With r²SCAN with spin–orbit coupling, we obtain for electrons in cubic zirconium oxide sulfide (P2_13) an absolute Seebeck coefficient S(T = 600 K) at doping level N = 1e+18 cm⁻³ of -739 μV K⁻¹, an absolute Seebeck coefficient S(T = 600 K) at doping level N = 1e+19 cm⁻³ of -541 μV K⁻¹, an absolute Seebeck coefficient S(T = 600 K) at doping level N = 1e+20 cm⁻³ of -344 μV K⁻¹ and an absolute Seebeck coefficient S(T = 600 K) at doping level N = 1e+21 cm⁻³ of -154 μV K⁻¹.

With DFT (r2SCAN), we obtain for NaLa2OsO6 (P21/c) an rms displacement of Os along the a axis at 298 K of 0.060 Å, a root-mean-square displacement of osmium atoms along b at 298 K of 0.060 Å, an rms displacement of Os along c at 298 K of 0.060 Å, an rms displacement of O along the a axis at 298 K of 0.090 Å, a root-mean-square displacement of oxygen atoms along b at 298 K of 0.089 Å and an rms displacement of O along c at 298 K of 0.092 Å.